First-principles data

Q: What does r2SCAN+rVV10 give for paired Mg_Al and O_N substituents at the 180° DW on (11-20) in wz-AlN (armchair inversion domain wall, net defect charge 0, positions (0.333, 0.667, 0) and (-0.333, 0.333, 0) in the non-polar parent unit cell, 107 Å² of wall per defect pair)?
A: The shortest oxygen bond in the energetically preferred domain is 1.88 Å and the net atomic charge of O from Bader analysis, preferred domain is -1.78 e.